Simulation summary

## methylated amorphous SiO2 (a model of SiOCH), with 2.8 Si-CH3 and 1.4 OH per nm², (tert-butylimido)tris(dimethylamido)tantalum adsorbed on a full inhibitor layer of (dimethylamino)trimethylsilane (bound by SiMe3(NMe2) + H* → SiC3H9* + C2H7N; 0.7 per nm²), 1.45 nm² cell
r2SCAN+rVV10 results
remark: one patch of a glass that a learned potential made; the slab may have a lower form
shortest distance from the molecule's H to the surface's Si: 2.94 Å
height of the precursor's Ta above the undisturbed layer's top heavy atom: 0.3 Å
net Bader charge of the adsorbed molecule: 0.02 e